First-principles data

r2SCAN+U+rVV10 run on Ni2SnRuO6 in R3 finished: heat of formation = -1.4 eV/atom